Computed values

Calculations on the elementary step SiH₃OC(CH₃)(CHC(CH₃)(O))(ads) → acac(ads) + SiH₃(ads) on the Mo(110) surface (acac: acetylacetonate) with harmonic transition-state theory on rev-vdW-DF2 (remark: this method missed its lab check on barriers; a lower, chelated state may have been missed; it probably has a faster way to split) yield a log₁₀ of the forward rate constant k_f (s⁻¹) at 200 °C of 10.9, a log₁₀ of the forward rate constant k_f (s⁻¹) at 300 °C of 11.2 and a log₁₀ of the forward rate constant k_f (s⁻¹) at 400 °C of 11.5.

With harmonic transition-state theory on RPBE//rev-vdW-DF2, we obtain for the reaction RhCp(CO)2* + O* → Rh(cyclo[CCHCHCHCH])(CO)2* + OH* on Rh(211) (remark: a bond is so stretched that an adsorbate may be little more than its pieces; the barrier may be far too high, as the path may not begin at the reactant's lowest pose) a log10 of the forward rate constant in s⁻¹ at 200 °C, per site at unit coverages of -6.8, a log10 of the forward rate constant in s⁻¹ at 300 °C, per site at unit coverages of -3.3 and a log10 of the forward rate constant in s⁻¹ at 400 °C, per site at unit coverages of -0.8.

Calculations on the reaction CHC* → C2* + H* on Ru(0001) precovered with 3.9 O per nm² (1.02 nm² cell) with harmonic transition-state theory on rev-vdW-DF2 (remark: this method missed its lab check on clean surfaces' barriers; the layer rearranges into a higher form than its reference, and a lower one may exist) yield a log₁₀ of the forward rate constant k_f (s⁻¹) at 200 °C of -0.5, a log₁₀ of the forward rate constant k_f (s⁻¹) at 300 °C of 2.0, a log₁₀ of the forward rate constant k_f (s⁻¹) at 400 °C of 3.7 and a log10(k_rev/s⁻¹) at 300 °C, per site at unit coverages of 7.7.